Li2CdSiS2Se2 [Cc] by PBEsol -> mean electron mass 0.22 electron masses
ordered Al0.75Ga0.25O [C2], -1% (001) biaxial strain by LDA (remark: doubtful) -> mean electron mass 0.91 electron masses
ZnS [P6_3mc], +2.25% uniaxial strain parallel to [1-100] by PBEsol -> mean electron mass 0.17 electron masses [observed: unstrained ZnS (phase not stated): electron mass = 0.28 m_e (300 K)]
KCN [R3m], pressurized to 10 GPa by TPSS -> mean electron mass 0.74 electron masses
MoSbF6 [R-3] by MGGAC -> mean electron mass 0.82 electron masses
TlF [Fm-3m] by PBEsol -> mean electron mass 0.26 electron masses
Cd6S2SeTe3 [Cm], +1% biaxial strain in the (001) plane by AM05 -> mean electron mass 0.07 electron masses
In2BAl2P5 [I-4m2] by HSE06 -> mean electron mass 0.42 electron masses
ScAg2InS4 [P2/m] by r2SCAN -> mean electron mass 0.36 electron masses
CuAlSeS [P-4] by r2SCAN -> mean electron mass 0.20 electron masses
wurtzite GaP [P63mc] by SCAN -> mean electron mass 0.19 electron masses [observed: GaP (F-43m): electron mass = 0.25 m_e (n-type, cyclotron mass, B along [100], pulsed-field cyclotron resonance)]
C4HN5 [P2_1/c] by r2SCAN+D3(BJ) -> mean electron mass 2.51 electron masses
PbMg2SeTe2 [Cm] by r2SCAN -> mean electron mass 0.63 electron masses
CsLuCl2Br2 [R3m], pressurized to 2 GPa by r2SCAN (remark: doubtful) -> mean electron mass 1.57 electron masses
beta-cristobalite SiO2 [I-42d], +2.25% shear, axes [100] and [001] by GLLB-SC -> mean electron mass 0.60 electron masses [observed: SiO2 (amorphous): electron mass = 0.5 m_e (film, tunnelling effective mass, thermally grown thin oxide, Fowler-Nordheim tunnelling)]
BaBiSbB2O7 [R3] by PBEsol -> mean electron mass 0.60 electron masses
zircon-type HfSiO4, -0.75% uniaxial strain parallel to [110] by r2SCAN (remark: doubtful) -> mean electron mass 2.24 electron masses
LiBiO3 [R3c] by r2SCAN-L -> mean electron mass 0.51 electron masses
La2Zr2O7 [Fd-3m] by r2SCAN -> mean electron mass 1.09 electron masses
Ag3P11 [Cm], -3% (001) biaxial strain by PBEsol -> mean electron mass 0.42 electron masses
CsCrTe2 [R3m], +1% (0001) biaxial strain, out-of-plane dimension fixed by r2SCAN -> mean electron mass 0.35 electron masses
Cu4Al2InBS8 [C2], +0.5% (001) biaxial strain by PBEsol -> mean electron mass 0.20 electron masses
ScGaTa2O8 [Cm] by PBEsol -> mean electron mass 1.08 electron masses
ordered Cd2Sn0.5Si0.5O4 [P3m1] by optPBE-vdW -> mean electron mass 0.23 electron masses